Task: estimate the CCSD(T)//PBE0-D3(BJ) result for the gas-phase reaction ZnCl(O2CH) → ZnHCl + CO2 (remark: not checked against measurements).
Answer: ΔH‡_298K for a single step 155.4 kJ mol⁻¹

Q: What does ωB97M-V//ωB97X-D3(BJ) give for the gas-phase formation of WHF$_5$ and SiF(CH$_3$)$_3$ from WF$_6$ and SiH(CH$_3$)$_3$ via ligand exchange (remark: not checked against measurements; part of the path wasn't followed, so the barrier may be higher)?
A: The ΔH‡(298 K) relative to separated reactants on the singlet surface is 79.9 kJ mol⁻¹.

Q: What does PW6B95-D3(BJ)//ωB97X-D3(BJ) give for the gas-phase reaction HfI4 + SiH3NHSiH3 → Hf(N(SiH3)2)I3 + HI (second reactant: a molecular model of an imide bridge; surface modeled: silicon nitride) (remark: not checked against measurements; another of the model's groups binds in the highest saddle, which may lie too low)?
A: The ΔH‡(298 K) relative to separated reactants on the singlet surface is 50.2 kJ mol⁻¹.

Task: estimate the CCSD(T)//PBE0-D3(BJ) result for the gas-phase reaction Pt(CH2CHCH2)2 → PtH(CH2CHCH2) + CH2CCH2 (remark: the same calculation in ωB97M-V missed its lab check on main-group barriers; the saddle lies below the separated products; a bond opens before this saddle, over an unknown barrier).
Answer: activation enthalpy ΔH‡ at 298 K, one step 131.8 kJ mol⁻¹

Q: What does PBE0-D3(BJ) give for the gas-phase reaction ZnEtCl → ZnHCl + C2H4 (remark: not checked against measurements)?
A: The ΔH‡_298K for a single step is 214.8 kJ mol⁻¹ and the Δ‡S (one step, 298 K, 1 bar) is -10 J/(mol K).

Q: What does ωB97M(2)//PBE0-D3(BJ) give for the gas-phase reaction Al(CH3CH(CH2)CH3)2Br → AlH(CH3CH(CH2)CH3)Br + CH3C(CH2)CH3 (remark: the same calculation in ωB97M-V missed its lab check on main-group barriers)?
A: The activation enthalpy ΔH‡ at 298 K, one step is 114.3 kJ mol⁻¹.

Q: What does PBE0-D3(BJ) give for the gas-phase reaction Ta(NEt2)5 + H2S → Ta(NEt2)4(SH) + HNEt2 (remark: not checked against measurements; the barrier from the reactants' complex may be much higher)?
A: The one-step activation enthalpy at 298 K relative to the separated reactants is 24.4 kJ mol⁻¹ and the activation entropy at 298 K and 1 bar for a single step, relative to separated reactants is -178 J/(mol K).

Task: estimate the ωB97M(2)//PBE0-D3(BJ) result for the gas-phase reaction Al(OtBu)3 + NH3 → Al(NH2)(OtBu)2 + tBuOH (remark: not checked against measurements; the saddle lies below the separated products; the reactants first form a complex; the barrier from the reactants' complex may be much higher).
Answer: one-step activation enthalpy at 298 K relative to the separated reactants -30.3 kJ mol⁻¹